First-principles data

Task: estimate the DFT (r2SCAN) result for Cl diffusion along the Σ13 (510)[001] symmetric tilt grain boundary in fcc Cu (remark: this method missed its lab check).
Answer: activation energy for migration of the Cl–vacancy pair on Cu sites along [001] 1.14 eV, activation energy for migration of the Cl–vacancy pair on Cu sites along [1-50] 2.44 eV, Cl interstitial(cy) migration barrier along [001] 0.53 eV and Cl interstitial(cy) migration barrier along [1-50] 1.78 eV